formula, system, theory, remark, "Cl–Cl distance at the saddle point, bond broken by the reaction [Å]", lower bound on the imaginary-mode wavenumber of the transition state [1/cm]
Ge(111) with one Cl bonded to every outermost Ge atom, "etch step Cl2(g) → Cl (near the surface, with no covalent bond to it) + Cl (on its neighbour Ge), with the surface's Ge-Ge parted (the first reaction of Cl2 near the Ge-Ge back bond of (*Ge)3GeCl), cell area 1.25 nm²", r2SCAN+rVV10, its electronic state is in doubt, 2.36, 279
Si0.5Ge0.5(100)(2×1) with one Cl per dimer atom, "etch step Cl2(g) → Cl (held as an anion, near the surface but with no covalent bond to it) + Cl (on the site's own Si and its neighbour Ge), with the surface's Si-Ge parted (the first reaction of Cl2 near the Si-Si back bond of (*Ge)(*GeCl)(*Si)SiCl), cell area 1.22 nm²", r2SCAN+rVV10, one random arrangement of the alloy, 2.12, 79
Si(111) with one H bonded to every outermost Si atom, "etch step Cl2(g) → Cl (on a further Si) + Cl (on a further Si), with the surface's Si-Si and Si-Si parted (the first reaction of Cl2 near the Si-Si back bond of (*Si)SiCl3; once the site has reacted with 2 HCl), cell area 1.15 nm²", r2SCAN+rVV10, -, 2.44, 319